{"compound": "Mo(110) (clean)", "system": "band of the rock of CH3 bonded to N (mixed with the antisymmetric N-C stretch of CH3 bonded to N; the 4th highest in wavenumber of 4 such; one mode per cell) at the reacting site before the step NMe2* → MeN=CH2* + H* (earlier: NMe2 is adsorbed alone), cell area 1.1 nm²", "method": "rev-vdW-DF2", "remark": "not checked against measurements", "IR band intensity per simulation cell (electric field along the surface normal) [km/mol]": 0.0}
{"compound": "α-cristobalite SiO2(101) surface with 4.9 OCH3 groups per nm²", "system": "Cl atom (in BCl2; bonded to B; one of 2 alike) of reacted BCl3 (split into BCl2 (on O) and CH3Cl (with CH3 from the slab, with no bond to the surface)), areal coverage of 0.61 per square nanometer", "method": "HSE06 ΔSCF on r²SCAN+rVV10 geometries", "remark": "its lab check passed, but had no case like this; other products may be lower", "Cl 2p3/2 BE (vs. E_vac of the adsorbate-free surface, one-point calibration to experiment) [eV]": 204.80}
{"compound": "β-Si3N4(0001) with 6.0 NH2 and 6.0 NH per nm², after adsorbing 5.3 HF per nm²", "system": "1.50 nm² surface cell", "method": "r²SCAN+rVV10", "remark": "from a provisional projection", "mean ICOHP per H–N bond, added H with 1 N neighbours [eV]": -8.43, "⟨ICOBI⟩(H–N), added H, CN_N = 1": 0.78}
{"compound": "gas-phase dissociative ionization e⁻ + PMe2(OiPr) → PMe(OiPr)⁺ + CH3 + 2 e⁻", "method": "B2GP-PLYP-D3(BJ)//ωB97X-D3(BJ)", "remark": "not checked against measurements", "reaction threshold energy from thermochemistry at 0 K [eV]": 9.79}
{"compound": "bare Rh(111)", "system": "Ti atom (bonded to 4 I, and to 4 Rh of the surface) of intact adsorbed TiI4, coverage 1.01 per nm²", "method": "r²SCAN ΔSCF on r²SCAN+rVV10 geometries", "remark": "its lab check passed, but had no case like this; partly dissociated, with a bond stretched by over 18%; its calibration, in a metal, may not carry over; at best metastable, as a reacted form is lower; less sure for a transition metal in a compound", "Ti 2p3/2 core-level binding energy (CLBE, Fermi-level reference, aligned to one measured peak) [eV]": 454.48}
{"compound": "amorphous In-Zn oxide (In:Zn = 1:5)", "system": "Zn atom (bonded to 4 O; to 3 O without the defect; 2.88 Å from the defect) at an O vacancy holding one H (charge -1; as H on metal; the missing O was bonded to 1 In and 3 Zn; nearest metals Zn at 1.7 Å, Zn at 1.9 Å, In at 2.1 Å, Zn at 2.6 Å and Zn at 2.9 Å)", "method": "r²SCAN", "remark": "such values missed their lab check; a learned potential made the glass; it may ionize in a larger cell; metals trap two of the electrons, and in HSE06 such forms are almost never as stable as charge +1", "⁶⁷Zn quadrupole coupling C_Q (eQV_zz/h) [MHz]": 14.1, "quadrupole asymmetry parameter η": 0.64}
{"compound": "a-GaZnO (Ga:Zn = 1:5)", "system": "O atom (neighbours Ga at 1.85 Å (which has 4 O), Zn at 1.88 Å (4 O), Zn at 1.91 Å (4 O)), no defects, quench #2, broadening = 1 eV, energy calibrated to expt. ZnO peak", "method": "r²SCAN with a full core hole", "remark": "such values missed their lab check; a learned potential made the glass", "onset energy of the oxygen K-edge NEXAFS spectrum at the 0.25 Mb level [eV]": 532.05, "centroid energy of the O K-edge absorption spectrum between 528 and 548 eV [eV]": 538.76, "energy position of peak 1 of 2 in the O K-edge X-ray absorption near-edge structure [eV]": 535.2, "energy position of oxygen K-edge XANES peak 2 of 2 [eV]": 542.7}
{"compound": "alpha-tellurium dioxide", "space_group": "P4_12_12", "system": "Li at the Te position", "method": "DD-RSH-CAM", "remark": "this charge state isn't settled", "distance between Li and its nearest neighbor O in the -1 charge state [Å]": 1.85, "Li displacement from the ideal lattice site, charge state -1 [Å]": 0.34, "distance between Li and its nearest neighbor O in the -3 charge state [Å]": 1.87, "Li displacement from the ideal lattice site, charge state -3 [Å]": 0.31}